Simulation summary

SiO2(101) (α-cristobalite, 4.9 single silanols/nm²), band of the umbrella of CH3 bonded to Si (3 modes per cell) at the reacting site before the step O-SiMe3* + SiH2(NEt2)2 → O-SiH2(NEt2)* + SiMe3(NEt2) (earlier: SiMe3(NMe2) binds at O-H and loses NMe2 as HNMe2), 1.6 nm² per periodic cell / PBEsol (remark: not checked against measurements; rough, from few k-points) / infrared intensity (per cell, summed over both in-plane directions): 97 km/mol